{"formula": "IrAg2Zn5 intermetallic", "sg": "No. 12", "case": "neutral missing Ag atom, supercell size: 32 atoms, reference: pure elements", "xc": "DFT-PBEsol", "E_f [eV]": 0.73}
{"formula": "ordered Mo2.5W0.5Si", "sg": "No. 115", "xc": "DFT-PBEsol", "mean atomic volume [A^3/atom]": 14.4}
{"formula": "2H-CuYO2", "case": "Ag at the Cu position, 1 of 8 replaced", "xc": "DFT-PBEsol", "substitutional energy [eV]": 0.52}
{"formula": "WNb2Se4S2", "sg": "No. 8", "xc": "r²SCAN+D3(BJ)", "remark": "doubtful: the cell and its end members may not have kept one structure", "formation energy referenced to the C2/m phases of Nb2WSe6 and Nb2WS6 [meV atom⁻¹]": -7.679}
{"formula": "ScTaO4", "sg": "P2/m", "case": "sheet, 1 layer", "xc": "DFT-PBEsol", "calculated band gap Eg [eV]": 3.61}
{"formula": "chromium germanide (Cr3Ge)", "sg": "No. 223", "case": "Ni at the Ge position, 1 of 8 replaced", "xc": "PET-OMat-S (machine-learned potential)", "substitutional energy [eV]": 0.83}
{"formula": "Pd6Au5Al intermetallic", "sg": "No. 71", "xc": "BEEF-vdW", "remark": "doubtful: it includes the strain energy of another functional's geometry", "ΔHf [eV per atom]": -0.26}
{"formula": "MnHfAs2", "sg": "P-3m1", "case": "P substituting for As (next to 3 Hf and 3 Mn), 1 in 16", "xc": "DFT-r2SCAN", "lattice parameter a [Å]": 3.748, "lattice constant c [Å]": 12.41, "mean dopant-site bond length (CN = 6) [Å]": 2.621, "relative change in volume per atom [%]": -0.652}